Simulation summary

Compound & Space group & Case & Theory & Remark & Result \\
\hline
NbWSe2Te2 & P3m1 & -1% (0001) biaxial strain & LDA & - & calculated energy band gap 0.00 eV \\
potassium rubidium nickel oxide KRb3Ni2O4 & Amm2 & +1.2% (001) biaxial strain & r2SCAN & doubtful: it includes the strain energy of another functional's geometry & E(ε) − E(0) 4.508 meV/atom \\
tin carbide Sn3C5 & P-43m & - & PBE & doubtful & density of states N(E) averaged over approximately EF ± 0.2 eV 0.157 states/eV per atom \\
ordered Si0.5Sn0.5 & Pm-3m & - & PET-OMat-S (machine-learned potential) & - & total energy with respect to the Pm structure 318.2 meV/atom \\